compound, space group, system, theory, remark, result
Cu2InN, R-3m, -, LDA, doubtful: it includes the strain energy of another functional's geometry, energy of formation 0.43 eV/atom
Pb4Se2STe, Cmmm, -, LAK, doubtful, mean electron mass 0.18 m_e
NbPd, P4/mmm, -, TPSS, -, density of states within about 0.2 eV of the Fermi level 0.776 states/eV per atom; mean Fermi velocity 5.299 10⁵ m/s
AlLiRb2F6, "Fm-3m, no. 225", -, PBEsol, -, volume 13.1 Å³/atom
Bi2OTe2, Cmc21, -, PBEsol, -, volume 28.1 Å³/atom
MgBe2Zn2Se5, R3m, -, r2SCAN, -, density 4.455 g/cm³; mean distance to the nearest neighbour 2.343 Å; lattice constant a 3.894 Å; lattice constant c 48.36 Å; mean distance from the Se site to its first shell of neighbours 2.384 Å
delafossite CuInO2, R-3m, -0.5% uniaxial strain along [0001], PET-MAD-S 1.6+D3(BJ) (machine-learned potential), -, mean lattice thermal conductivity at 300 K 17.23 W/(m K); lattice thermal conductivity across the c axis at 300 K 14.68 W/(m K); lattice thermal conductivity along the c axis at 300 K 22.35 W/(m K); mean lattice thermal conductivity at 300 K with a single isotope of each element 17.56 W/(m K)
PtTiSe3Te, "P3m1, no. 156", -, r2SCAN+D3(BJ), -, density 7.323 g/cm³; mean distance to the nearest neighbour 2.576 Å; lattice constant a 3.727 Å; lattice constant c 11.45 Å; mean distance from the Ti site to its 6 nearest neighbours 2.592 Å